Calculated properties

1. isolated Cl⁰–Ag⁰ atom pair, lowest electronic state found, classical scattering by the repulsive part of the potential, by centre-of-mass energy: scalar-relativistic LDA (remark: not checked against measurements) momentum transfer cross-section σmt at a collision energy of 100 eV 3.77 Å², momentum transfer cross-section σmt at a collision energy of 300 eV 2.37 Å², momentum transfer cross-section σmt at a collision energy of 1000 eV 1.28 Å², momentum transfer cross-section σmt at a collision energy of 3000 eV 0.624 Å²
2. isolated Cr⁰–Ir⁰ atom pair, lowest electronic state found, classical scattering by the repulsive part of the potential, by centre-of-mass energy: scalar-relativistic MP2 (remark: not checked against measurements; far from CCSD(T), as second order isn't enough) momentum transfer cross-section σmt at a collision energy of 100 eV 3.94 Å², momentum transfer cross-section σmt at a collision energy of 300 eV 2.64 Å², momentum transfer cross-section σmt at a collision energy of 1000 eV 1.55 Å², momentum transfer cross-section σmt at a collision energy of 3000 eV 0.852 Å²
3. isolated Ca⁰–Lu⁰ atom pair, lowest electronic state found, classical scattering by the repulsive part of the potential, by centre-of-mass energy: scalar-relativistic r²SCAN (remark: not checked against measurements) momentum transfer cross-section σmt at a collision energy of 100 eV 4.23 Å², momentum transfer cross-section σmt at a collision energy of 300 eV 2.59 Å², momentum transfer cross-section σmt at a collision energy of 1000 eV 1.41 Å², momentum transfer cross-section σmt at a collision energy of 3000 eV 0.739 Å²
4. isolated Mg⁰–Cs⁰ atom pair, lowest electronic state found, classical scattering by the repulsive part of the potential, by centre-of-mass energy: scalar-relativistic MP2 (remark: not checked against measurements) momentum transfer cross-section σmt at a collision energy of 100 eV 4.36 Å², momentum transfer cross-section σmt at a collision energy of 300 eV 2.40 Å², momentum transfer cross-section σmt at a collision energy of 1000 eV 1.20 Å², momentum transfer cross-section σmt at a collision energy of 3000 eV 0.558 Å²
5. an isolated pair of neutral Al and Mn atoms, lowest electronic state found, classical scattering by the repulsive part of the potential, by centre-of-mass energy: scalar-relativistic r²SCAN (remark: not checked against measurements) momentum transfer cross-section σmt at a collision energy of 100 eV 2.97 Å², momentum transfer cross-section σmt at a collision energy of 300 eV 1.73 Å², momentum transfer cross-section σmt at a collision energy of 1000 eV 0.789 Å², momentum transfer cross-section σmt at a collision energy of 3000 eV 0.359 Å²
6. isolated Sc⁰–Tc⁰ atom pair, lowest electronic state found, classical scattering by the repulsive part of the potential, by centre-of-mass energy: scalar-relativistic MP2 (remark: not checked against measurements; less sure, as one determinant describes the pair poorly; far from CCSD(T), as second order isn't enough) momentum transfer cross-section σmt at a collision energy of 100 eV 3.64 Å², momentum transfer cross-section σmt at a collision energy of 300 eV 2.36 Å², momentum transfer cross-section σmt at a collision energy of 1000 eV 1.32 Å²
7. an isolated pair of neutral Co and Kr atoms, lowest electronic state found, classical scattering by the repulsive part of the potential, by centre-of-mass energy: scalar-relativistic r²SCAN (remark: not checked against measurements) momentum transfer cross-section σmt at a collision energy of 100 eV 3.75 Å², momentum transfer cross-section σmt at a collision energy of 300 eV 2.36 Å², momentum transfer cross-section σmt at a collision energy of 1000 eV 1.31 Å², momentum transfer cross-section σmt at a collision energy of 3000 eV 0.663 Å²
8. isolated Li⁰–Pt⁰ atom pair, lowest electronic state found, classical scattering by the repulsive part of the potential, by centre-of-mass energy: scalar-relativistic LDA (remark: not checked against measurements) momentum transfer cross-section σmt at a collision energy of 100 eV 2.06 Å², momentum transfer cross-section σmt at a collision energy of 300 eV 1.15 Å², momentum transfer cross-section σmt at a collision energy of 1000 eV 0.532 Å², momentum transfer cross-section σmt at a collision energy of 3000 eV 0.227 Å²